First-principles data

* H2Al2SO3, sheet: PET-OMat-S (machine-learned potential) average two-dimensional elastic modulus E2D 160.2 N/m
* C, sheet: LDA average two-dimensional elastic modulus E2D 218.1 N/m
* SeTe5W3, 2D form: PET-OMAD-S+D3(BJ) (machine-learned potential) average two-dimensional elastic modulus E2D 96.21 N/m
* AlBN2, sheet: PBEsol average two-dimensional elastic modulus E2D 147.4 N/m
* Al3GaS2SeTe, 2D form: MACE-MPA-0 (machine-learned potential) average two-dimensional elastic modulus E2D 50.49 N/m, enthalpy of mixing from the two-dimensional end members Ga4TeSeS2 and Al4TeSeS2 of the same structure type -35.55 meV/atom
* Al6S2Se3Te, 2D form: SevenNet-0 (machine-learned potential) average two-dimensional elastic modulus E2D 52.60 N/m
* boron nitride, 2D form: PET-OMAD-S (machine-learned potential) average two-dimensional elastic modulus E2D 260.9 N/m
* boron monophosphide, 2D form: revPBE+D3(BJ) average two-dimensional elastic modulus E2D 136.9 N/m
* chromium(III) oxide chloride, 2D form: PBE average two-dimensional elastic modulus E2D 127.9 N/m, largest local spin magnetic moment μ_spin 2.419 μB
* Mo3SSe5, 2D form: GFN1-xTB (tight binding) average two-dimensional elastic modulus E2D 74.95 N/m
* B2PN, sheet: PET-MAD-S 1.6 (machine-learned potential) average two-dimensional elastic modulus E2D 187.8 N/m
* C5Si3, 2D form: GFN1-xTB (tight binding) average two-dimensional elastic modulus E2D 150.6 N/m
* H2MgO2, 2D form: SevenNet-l3i5 (machine-learned potential) average two-dimensional elastic modulus E2D 67.75 N/m
* S3SeSn2, 2D form: r2SCAN+D3(BJ) average two-dimensional elastic modulus E2D 73.16 N/m
* stannic sulfide, 2D form: LDA average two-dimensional elastic modulus E2D 72.79 N/m
* C4Ge3Sn, 2D form: PBEsol average two-dimensional elastic modulus E2D 128.9 N/m
* C3Si5, 2D form: PBEsol average two-dimensional elastic modulus E2D 122.7 N/m
* MoSTe, sheet: PBE average two-dimensional elastic modulus E2D 99.70 N/m
* chromic chloride, 2D form: PBEsol average two-dimensional elastic modulus E2D 35.73 N/m, largest local spin magnetic moment μ_spin 2.697 μB
* Ga4In2SSe3Te2, 2D form: PBEsol average two-dimensional elastic modulus E2D 59.76 N/m
* Br5ClMg3, 2D form: PBEsol average two-dimensional elastic modulus E2D 34.08 N/m
* Ga2SSe, 2D form: PBE average two-dimensional elastic modulus E2D 70.66 N/m
* molybdenum(IV) selenide, 2D form: GFN1-xTB (tight binding) average two-dimensional elastic modulus E2D 74.17 N/m
* C4GeSn3, 2D form: PBEsol average two-dimensional elastic modulus E2D 107.3 N/m